DFT results

Crystal, Symmetry, Theory, Bulk modulus [GPa]
orthorhombic SnPdSe, Pca2₁, r²SCAN, 96
WRuOs, Cmcm, r²SCAN, 352
ZnNi3O7, R-3, r²SCAN, 122
cubic Pt₂Zr₄N, Fd3̄m, r²SCAN, 183
Sn2SbAs3, Imm2, r²SCAN+rVV10, 58
trigonal Th₂PbO₂, P3̄m1, r²SCAN, 105
ZnGa3GeP5, C2221, r²SCAN, 86
InGe2As, Pmm2, r²SCAN+rVV10, 63
hexagonal MgSc₃B₈, P6/mmm, r²SCAN, 182
Bi2SeS2, R-3m, r²SCAN, 23
orthorhombic Al₃GaFe₄, Pmmm, r²SCAN, 141
h-FeYO₃, P6₃cm, r²SCAN+U, 170